{"formula": "zircon-type ZrSiO4", "case": "Si-site vacancy (V_{Si}), charge 0, spin 1, about C1 symmetry", "xc": "DD-PBE0 on HSE06 geometries", "remark": "such values missed their lab check; a lower, rearranged state exists; the state is in doubt; not corrected for spin contamination", "axial ZFS D_SS from the spin-spin interaction alone [MHz]": 56008, "magnitude of the zero-field splitting parameter E (spin-spin contribution only) [MHz]": 281}
{"formula": "theta-Al2O3", "case": "N–vacancy defect pair (N_{O}–V_{Al}), charge 0, spin 1, on the Al site with 4 O at a mean 1.77 Å and the O site with 3 Al at a mean 1.83 Å, about Cs symmetry", "xc": "HSE", "remark": "such values missed their lab check; not corrected for spin contamination", "axial ZFS D_SS from the spin-spin interaction alone [MHz]": 41761, "magnitude of the zero-field splitting parameter E (spin-spin contribution only) [MHz]": 262}